{"compound": "HBr on clean amorphous InGaZnO₄", "system": "coverage 0.86 per nm², reacted: split into Br (on Zn) and H (on O), 1 Br-H bond opened", "method": "r²SCAN+rVV10", "remark": "not checked against measurements; one small patch, and a learned potential made the glass", "reactive chemisorption energy, gas-phase reference (negative = exothermic) [eV]": -2.82}
{"compound": "Si₀.₅Ge₀.₅(100)-(2×1), one H on each dimer atom, with 6.5 H nm⁻² subsequently substituted by I", "system": "removal of one surface atom as GeI4(g), 1.23 nm² cell", "method": "r²SCAN+rVV10", "remark": "not checked against measurements; an upper bound; one random arrangement of the alloy", "energy of removal at the most favourable site found, using surface ligands where any are needed [eV]": 6.20}
{"compound": "elementary step CH₃CC* → CH₂CC* + H* on Si-terminated MoSi₂(101̄1) (hexagonal phase)", "method": "harmonic transition-state theory on r²SCAN+rVV10//rev-vdW-DF2", "remark": "the same calculation in rev-vdW-DF2 missed its lab check on barriers", "decadic logarithm of the forward rate coefficient in s⁻¹ at 200 °C": -1.0, "decadic logarithm of the forward rate coefficient in s⁻¹ at 300 °C": 1.5, "decadic logarithm of the forward rate coefficient in s⁻¹ at 400 °C": 3.2, "common logarithm of the rate constant of the back reaction in s⁻¹ per site, at 300 °C and unit coverages": 6.3}
{"compound": "elemental silicon", "system": "Cᵢ–As(Si) pair, in its lowest form at each charge", "method": "HSE", "lowest principal value of the elastic dipole tensor for q = -1, EF = E_VBM (positive = expansive) [eV]": -5.6, "intermediate principal double-force moment of the defect (elastic dipole, positive = expansive), charge -1, Fermi level at the top of the valence band [eV]": 1.7, "maximum principal elastic dipole, charge -1, EF − E_VBM = 0 (positive for expansion) [eV]": 16.0}
{"compound": "reaction TiCpCl3* + H* → TiCl3* + CpH* on Si-terminated TiSi(210) (axes b < c < a)", "method": "RPBE//rev-vdW-DF2", "remark": "the saddle is only one stage's, and another may be higher; a lower path, on which other bonds change too, may exist; a much lower path may exist; DFT didn't follow the whole path", "activation barrier from reactants adsorbed at infinite separation [eV]": 1.54}
{"compound": "dissociation of C₂F₃I into C₂F₃ and I in the gas phase", "system": "parent molecule: trifluoroiodoethylene", "method": "ωB97M-V//ωB97X-D3(BJ)", "remark": "not checked against measurements", "bond dissociation energy at 0 K [eV]": 2.87}
{"compound": "product complex of the gas-phase reaction Ru(C2H5)Cp(CO)2 + Si(O)(OSiH3)3 → Ru(CH3CH)Cp(CO)2 + Si(OH)(OSiH3)3", "system": "doublet; second reactant: a molecular model of a non-bridging oxygen, which is an Si-O radical; surface modeled: silica", "method": "PW6B95-D3(BJ)//ωB97X-D3(BJ)", "remark": "not checked against measurements", "H(298 K) − ΣH(free reactants, 298 K) [kJ mol⁻¹]": -152.7}
{"compound": "OH-terminated amorphous Al₂O₃ (7.2 OH nm⁻²)", "system": "MoO2Cl2 adsorbed on a full inhibitor layer of ethanethiol (bound by EtSH + OH* → C2H5S* + H2O; 4.5 per nm²), 1.11 nm² cell", "method": "transition-state theory on rev-vdW-DF2//r²SCAN+rVV10", "remark": "not checked against measurements; one patch of a glass that a learned potential made; the slab has a lower form; with estimated vibrations", "log10 of the rate coefficient for molecular desorption in s⁻¹ at 250 °C": 11.7}